First-principles data

- bare Cu(111) slab, reaction Ru(tmm)(CO)3 → C7H5O3Ru* + H* (by C-H scission; Ru(tmm)(CO)3 = tricarbonyl(trimethylenemethane)ruthenium), 0.88 nm² cell: r2SCAN+rVV10 C–H separation at the saddle point for the bond that breaks 1.76 Å, lower bound on the imaginary frequency of the transition state 1028 1/cm
- OH-terminated amorphous InGaZnO4 (6.9 OH nm⁻²), methoxo(methyl)bis(methylcyclopentadienyl)hafnium adsorbed, 1.16 nm² cell, gas at 10 Pa: transition-state theory on HSE06-D3(BJ)//r2SCAN+rVV10 (remark: not checked against measurements; one patch of a glass that a learned potential made; the slab has a lower form) log10(θ) at adsorption-desorption equilibrium for the intact molecule, 250 °C, reactions ignored -3.5
- amorphous SiO2 with 4.1 OH per nm², reaction C2H6ClSi* + H2 → C2H7ClSi + H* at a full inhibitor layer of dichlorodimethylsilane (bound by SiMe2Cl2 + H* → SiC2H6Cl* + HCl; 2.8 per nm²), 1.45 nm² cell, gas at 10 Pa: transition-state theory on HSE06-D3(BJ)//r2SCAN+rVV10 (remark: r2SCAN+rVV10 missed its lab check on layers' densities and losses; one patch of a glass that a learned potential made; the loss may only thin the layer; the slab has a lower form) log10 of the net rate per site in s⁻¹ at 150 °C, ignoring competing reactions -27.8, log10 of the net rate per site in s⁻¹ at 250 °C, ignoring competing reactions -22.0, log10 of the net rate per site in s⁻¹ at 350 °C, ignoring competing reactions -18.1, log10 of the net rate per site in s⁻¹ at 450 °C, ignoring competing reactions -15.3
- amorphous Ta2O5 at 4.7 OH per nm² with surface O-MoO2Br* formed via O-H* + MoO2Br2 → O-MoO2Br* + HBr, H2 adsorbed, 1.27 nm² cell: r2SCAN+rVV10 (remark: one patch of a glass that a learned potential made; the precursor's own reaction is doubtful; the reference surface relaxed to a lower form; the slab has a lower form) minimum interatomic distance between H of the adsorbed molecule and Ta of the substrate surface 3.49 Å, total Bader charge of the adsorbed molecule 0.00 e